Compound  System  Theory  Remark  Result
amorphous In2O3  In atom (bonded to 5 O; 3.88 Å from the defect) at an O vacancy holding one H (charge +1; as H on metal; the missing O was bonded to 3 In; nearest metals In at 2.2 Å, In at 2.2 Å, In at 2.3 Å, In at 3.8 Å and In at 3.8 Å)  LAK on r2SCAN geometries  such values missed their lab check, which had only other elements; a learned potential made the glass; the sign means little, as η is near 1  ¹¹⁵In quadrupole coupling C_Q (eQV_zz/h) 88 MHz
V_Al on the Lu-terminated C15 Al2Lu(100) surface  ideal cut, lowest-energy termination  RPBE  the same calculation in r2SCAN missed its lab check on pure metals' adatoms; its lowest form is Lu vacancy plus Lu on Al's site; this ideal face wouldn't be stable in equilibrium  Em (faster of two perpendicular surface axes) 1.26 eV; activation energy of diffusion, formation plus migration (along the faster of two perpendicular surface axes, stoichiometric crystal at 300 °C) 1.54 eV; migration barrier counted from the lowest metastable state on its path (along the faster of two perpendicular surface axes) 0.72 eV; hopping barrier in the slower of two perpendicular in-plane directions 2.00 eV; activation energy of diffusion, formation plus migration (along the slower of two perpendicular surface axes, stoichiometric crystal at 300 °C) 2.28 eV; migration barrier counted from the lowest metastable state on its path (along the slower of two perpendicular surface axes) 1.46 eV
amorphous HfO2 with 6.7 OH per 100 Å² of surface  reaction [C4H10O3P]H* + Hf(OtBu)4 → [C4H10O3P]Hf(OtBu)3* + tBuOH (Hf(OtBu)4 = tetrakis(tert-butoxo)hafnium) at a full inhibitor layer of butylphosphonic acid (bound by BuPO3H2 + OH* → PC4H10O3* + H2O; 3.3 per nm²), 1.19 nm² cell, gas at 10 Pa  transition-state theory on optB88-vdW//r2SCAN+rVV10  not checked against measurements; one patch of a glass that a learned potential made; with estimated vibrations  base-10 logarithm of the reverse rate coefficient in s⁻¹ at 250 °C 10.9; kB T² d ln k_des/dT for the gaseous product at 250 °C 0.39 eV; common logarithm of k_des in s⁻¹ for the volatile product at 250 °C 12.0; base-10 logarithm of the reactive sticking coefficient, 250 °C -11.7
organosilicate glass (SiCOH) with CH2 as a quarter of its bridges (modelled as Si32C16O48H32)  one Ne atom, at one cell's bottleneck, centred 1.85 Å from the nearest atom of the undisturbed glass, closest contact Ne to H 2.07 Å  r2SCAN+rVV10  not checked against measurements; the glass is a bond-switching model  activation energy for permeation, from the gas phase to the top of the easiest path through the glass 0.04 eV; Ea for diffusion (highest transition state on the easiest route through the glass vs. the most stable site) 0.17 eV; ZPE correction to the permeation barrier 0.02 eV
CH2CH(O)CHCH adsorbate on Ir(111)  -  rev-vdW-DF2  this method missed its lab check  formation energy E_f with respect to gaseous CH4, H2O and H2 3.77 eV
the aqueous reaction HF + Si(NH2)3(NHSiH3) → SiH3(NH2) + SiF(NH2)3  undissociated molecules at 1 mol/L in pure water, no explicit solvent  PBE0-D3(BJ)/SMD//B3LYP-D4  checked against only a few measurements; the continuum hydrates HF too weakly  ΔG at 25 °C -81.1 kJ mol⁻¹
second transition state in the aqueous cleavage of the Al-O bond of Al(OH)2(H2O)-OSi(OH)3 (a cluster model of a silicate of Al) by H3PO4  3 further explicit waters, etchant at 1 mol/L, a path on which the metal first binds the new group; at this point: 2 H transfers  ωB97M-V/SMD//B3LYP-D4  -  Al(central)–O(leaving) Wiberg index 0.56; IAO charge on the central Al atom 1.51 e; net atomic charge of the leaving O from IAO population analysis -1.07 e
AlN (wurtzite), B content 16.7% of cation sites  (0001) film at +2% biaxial strain, one quasi-random Al40B8N48 cell, lowest unconstrained path found for polarization reversal in 48 formula units  PBEsol  not checked against measurements  ferroelectric switching energy barrier 72.8 meV per formula unit